Calculated properties

B2GP-PLYP-D3(BJ)//ωB97X-D3(BJ) run on gaseous Zr(OtBu)3, name: tris(tert-butoxo)zirconium (remark: not checked against measurements) finished: vertical ionization energy = 5.71 eV, adiabatic ionization energy = 5.47 eV, vertical electron affinity = 0.27 eV, adiabatic electron affinity = 0.33 eV, anion vertical detachment energy = 0.36 eV
PBE0-D3(BJ)//ωB97X-D3(BJ) run on gaseous SnCl3(OPh), name: trichloro(phenoxo)tin (remark: not checked against measurements) finished: vertical ionization energy = 8.76 eV, adiabatic ionization energy = 8.08 eV, vertical electron affinity = 1.23 eV, adiabatic electron affinity = 2.51 eV, anion vertical detachment energy = 3.64 eV
PBE0-D3(BJ)//ωB97X-D3(BJ) run on gaseous Zn(acac)2, name: bis(acetylacetonato)zinc (remark: not checked against measurements) finished: vertical ionization energy = 8.06 eV, adiabatic ionization energy = 7.90 eV, adiabatic electron affinity = 0.12 eV, anion vertical detachment energy = 0.48 eV
ωB97M-V//ωB97X-D3(BJ) run on gaseous AlMe2(CH2Ph), name: (benzyl)dimethylaluminium finished: vertical ionization energy = 8.10 eV, adiabatic ionization energy = 7.53 eV
CCSD(T)//ωB97X-D3(BJ) run on gaseous TeH(OSiMe3), name: hydrido(trimethylsiloxo)tellurium (remark: not checked against measurements) finished: vertical ionization energy = 8.36 eV, adiabatic ionization energy = 8.03 eV, adiabatic electron affinity = 1.04 eV, anion vertical detachment energy = 2.25 eV
CCSD(T)//ωB97X-D3(BJ) run on gaseous Ni(NMe2), name: (dimethylamido)nickel (remark: not checked against measurements; spin-contaminated) finished: vertical ionization energy = 6.81 eV, adiabatic ionization energy = 6.80 eV, vertical electron affinity = 0.83 eV
PBE0-D3(BJ)//ωB97X-D3(BJ) run on gaseous InH2F, name: fluorodihydridoindium (remark: not checked against measurements) finished: vertical ionization energy = 11.14 eV, adiabatic ionization energy (the cation is rearranged) = 8.08 eV, vertical electron affinity = 0.37 eV, adiabatic electron affinity = 0.90 eV, anion vertical detachment energy = 1.75 eV
ωB97M-V//ωB97X-D3(BJ) run on gaseous CrF3, name: chromium trifluoride (remark: not checked against measurements) finished: vertical ionization energy = 11.71 eV, adiabatic ionization energy = 11.44 eV, vertical electron affinity = 1.30 eV, adiabatic electron affinity = 2.44 eV, anion vertical detachment energy = 3.55 eV